crystal	space group	theory	remark	enthalpy of formation [eV per atom]
ordered HfTe0.75Se0.25	No. 5	DFT-r2SCAN	-	-0.84
sodium tin phosphide NaSnP	No. 160	r²SCAN+D3(BJ)	doubtful: it includes the strain energy of another functional's geometry	-0.38
MgSc3Ru2	P4/mmm	PET-MAD-S 1.6 (machine-learned potential)	-	-0.51
InGaB2N3Sb	No. 8	DFT-r2SCAN	-	-0.36
intermetallic Hf2ZnGa	No. 123	DFT-PBEsol	-	-0.32
ordered Cd0.75Zn0.25Te	No. 6	PET-OMAD-S+D3(BJ) (machine-learned potential)	-	-0.27
Al3As2Sb	No. 156	DFT-HSE06	doubtful: it includes the strain energy of another functional's geometry	-0.48
intermetallic Pd2NiGa	No. 123	DFT-PBEsol	-	-0.40
Hf2TiRu3Fe3Si3	No. 44	SevenNet-0 (machine-learned potential)	-	-0.67
cesium vanadium telluride CsVTe3	No. 20	rev-vdW-DF2	doubtful: it includes the strain energy of another functional's geometry	-0.57
TaTiMo2	Cmmm	optPBE-vdW	-	-0.08
zirconium vanadium nitride ZrV2N3	No. 129	DFT-HSE06	-	-1.19
intermetallic HfPt2Au	No. 123	GAM	-	-0.53
Ba2SiAl	No. 160	DFT-HSE06	-	-0.34
scandium zinc carbide Sc2ZnC	No. 194	DFT-PBEsol	-	-0.38
intermetallic V5Ag	No. 65	DFT-HSE06	doubtful: it includes the strain energy of another functional's geometry	0.16